{"formula": "WMoS2Te2", "sg": "Pm", "case": "neutral S-on-Te antisite (site 4 of 4), 24-atom cell", "xc": "r2SCAN+rVV10", "calculated width of the largest electronic gap close to EF [eV]": 0.653, "calculated E_LUMO − E_HOMO [eV]": 0.653}